First-principles data

Bi3SbTe6 (P1), neutral Te vacancy (site 2 of 6), 30-atom cell, from the pure elements by PET-OMat-S (machine-learned potential) (remark: doubtful: it includes the strain energy of another functional's geometry) => defect formation enthalpy ΔHf 1.7 eV
BaEu3O4 (Pm-3m) by DFT-PBE => volume 18 Å3/atom
L12-ordered Fe3Pt, (111)-oriented surface, 8.6-Å-thick slab by DFT-PBE (remark: doubtful) => density of electronic states g(E) within roughly 0.2 eV on either side of the Fermi level 1.214 states/eV per atom
Al2Cu (Immm), Al-site Sn, 1 out of 18 by DFT (LDA) => density of electronic states g(E) within roughly 0.4 eV on either side of the Fermi level 0.336 states/eV per atom
Ti2Pt2GeSi (R3m), (11-20)-oriented surface, 8.3-Å-thick slab by DFT-PBEsol (remark: doubtful: the gap is so narrow that the bands may be crossed or inverted) => computed band gap Eg 0.1 eV
Mg14SiGeN12 (I222) by PET-OMAD-S (machine-learned potential) => volume 12 Å3/atom
Ir2SbAsS2 (P21), (001) surface, 5.9 Å film by DFT (LDA) => computed band gap Eg 0.4 eV
PdNiGe2 (Pmn2_1) by DFT-PBE => volume 15 Å3/atom
CdSnO3 (cadmium metastannate) (C2/m), neutral missing Cd atom, vs. pure elements, 30 atoms/cell by WC (remark: doubtful: it includes the strain energy of another functional's geometry) => defect formation enthalpy ΔHf 5.3 eV
Si2GeSn (R3m), (11-20) surface, 6.2 Å film, hydrogen-capped by DFT-PBE => ionization potential (IP) 4.8 eV
ZnSnO3 (zinc metastannate) (C2/m) by DFT-PBEsol => modulus of rigidity (Hill average) 30.42 GPa, Hill Young's modulus EH 77.95 GPa, Poisson's ratio (Hill) 0.281, aggregate compressional wave velocity VP 4.184 km s⁻¹, isotropic aggregate VS 2.308 km s⁻¹
PdPtGe (Cm) by DFT (r2SCAN) => density of electronic states g(E) within roughly 0.4 eV on either side of the Fermi level 0.196 states/eV per atom
CdAlCrS4 (Imma) by r²SCAN+rVV10 => isotropic aggregate VS 3.006 km s⁻¹, elastic-constant Debye temperature TD 374.3 K
willemite-II Si3N4 (I-43d), neutral N vacancy, 28-atom cell by DFT (LDA) => total magnetization of the cell 0.999 μB, largest local spin magnetic moment μ_spin 0.089 μB
zinc-blende aluminum arsenide, (110)-oriented surface, 4.0-Å-thick slab by DFT-PBE => electron affinity (EA) 3.7 eV [observed: AlAs (zincblende, F-43m): electron affinity 3.5 eV (298 K)]
Zr2Ti2NbN5 (Immm), (010)-oriented surface, 6.6-Å-thick slab by PET-OMAD-S (machine-learned potential) => specific surface energy 1.2 J/m2
ZnSiCS, (11-20)-cut slab, ≈8-Å-thick layer with the outermost S substituted by Te, indices in the ordered crystal's lattice basis by rSCAN => ionization potential (IP) 4.7 eV
beta-yttrium disilicate, (110)-oriented surface, 16.3-Å-thick slab by MACE-MPA-0+D3(BJ) (machine-learned potential) => specific surface energy 1.2 J/m2
PdAu2 (I4/mmm), (001) surface, 11.8 Å film by DFT (LDA) => density of electronic states g(E) within roughly 0.2 eV on either side of the Fermi level 0.401 states/eV per atom
W3MoGeSi7 (I4mm), neutral antisite Ge on the W sublattice (next to 2 Ge and 8 Si), vs. pure elements, 24 atoms/cell by DFT-PBE => defect formation enthalpy ΔHf 4.9 eV
Fe4Co (R-3m) by DFT-PBE => a-axis lattice constant 4.028 Å, c-axis lattice parameter 12.35 Å
In2Y3Al3N8 (Pm) by DFT-PBE => a-axis lattice constant 6.277 Å, unit-cell parameter b 3.479 Å, c-axis lattice parameter 10.53 Å, ρ_calc 4.978 g/cc, average nearest-neighbor distance 2.025 Å, interaxial angle β in the conventional cell 90.57 °
FeNbO4 (iron(III) niobate) (Cmmm), (100)-oriented surface, 6.5-Å-thick slab by DFT-PBEsol (remark: not the ground state) => vacuum work function 5.9 eV
hexagonal molybdenum phosphide, (11-20)-oriented surface, 8.1-Å-thick slab by DFT-PBEsol (remark: doubtful: it includes the strain energy of another functional's geometry) => specific surface energy 2.7 J/m2
TlInGeCl3I3 (R3m) by PET-OMat-S (machine-learned potential) => ΔEf -0.7 eV/atom
Mg3As2 (P42/nmc), neutral As vacancy (site 1 of 3), 40-atom cell by hybrid DFT (HSE06) => computed largest gap near EF 0.538 eV, computed HOMO-LUMO energy gap ΔEHL 0.200 eV, total magnetization of the cell 1 μB, largest local spin magnetic moment μ_spin 0.032 μB [observed: undoped Mg3As2 (cubic, Ia-3): band gap 2.6 eV]
B4PN3 (P-43m), neutral antisite P on the N sublattice, supercell of 64 atoms by DFT-PBE => mean radial displacement of the defect's first coordination shell (positive outward) 0.229 Å, maximum atomic displacement in the host lattice 0.231 Å
InAs (indium arsenide) (P3m1), neutral missing In atom, supercell of 36 atoms by DFT-PBEsol => total magnetization of the cell 0.945 μB, largest local spin magnetic moment μ_spin 0.052 μB
NaZnSb (sodium zinc antimonide), (100)-cut slab, ~11 Å thick by DFT-PBEsol => a-axis lattice constant 4.382 Å, unit-cell parameter b 7.381 Å, average nearest-neighbor distance 2.822 Å, thickness t measured between outermost atomic centres 9.224 Å
Al3InN4 (Cm) by DFT (r2SCAN) => ΔEf -1.2 eV/atom
Li2ZrTeO6 (R3), neutral He interstitial defect, supercell of 40 atoms by DFT-PBEsol => maximum atomic displacement in the host lattice 0.189 Å
InTe (indium monotelluride) (P6_3/mmc), Te-site As, 1 out of 16 by PBE+D3(BJ) (remark: doubtful: the moment doesn't fit the electron count, so bands are partly filled on this k-mesh) => total magnetization of the cell 0.535 μB, largest local spin magnetic moment μ_spin 0.037 μB